Computed values

NbTi2N3 (space group P-3m1, no. 164), +1.5% uniaxial strain parallel to [0001]
functional: BLYP
DOS near EF (about ±0.2 eV): 0.495 states/eV per atom
elastic strain energy: 2.284 meV/atom
uniaxial stress (tension positive): 4.715 GPa

Li2CuAs (space group Fm-3m)
functional: DFT-PBEsol
DOS near EF (about ±0.2 eV): 0.301 states/eV per atom
average electron speed at the Fermi level: 5.807 10⁵ m/s

rock salt neodymium monosulfide, (001) in-plane biaxial strain of -2%
functional: DFT-PBEsol
DOS near EF (about ±0.2 eV): 7.021 states/eV per atom
average electron speed at the Fermi level: 0.395 10⁵ m/s
spin polarization ratio near the Fermi energy: 96.02 %
maximum local spin moment: 3.393 μ_B

RuNbSe4 (space group P-6m2)
functional: DFT-r2SCAN
DOS near EF (about ±0.2 eV): 0.779 states/eV per atom

Bi2AuAg (space group Immm, no. 71)
functional: DFT-PBE
DOS near EF (about ±0.2 eV): 0.468 states/eV per atom
average electron speed at the Fermi level: 7.529 10⁵ m/s

Zr2WHfSi4 (space group Pm, no. 6), ε = -3% along [010], all other strain components zero
functional: DFT-PBEsol
DOS near EF (about ±0.2 eV): 0.432 states/eV per atom
elastic strain energy: 11.77 meV/atom
uniaxial stress (tension positive): -8.160 GPa

PbGeMo2Te6 (space group R3, no. 146), +3% (0001) biaxial strain, out-of-plane dimension fixed
functional: DFT (LDA)
DOS near EF (about ±0.2 eV): 0.550 states/eV per atom
spin polarization ratio near the Fermi energy: 56.90 %
maximum local spin moment: 1.683 μ_B

CuAsTe2 (space group R-3m, no. 166)
functional: WC
DOS near EF (about ±0.2 eV): 0.383 states/eV per atom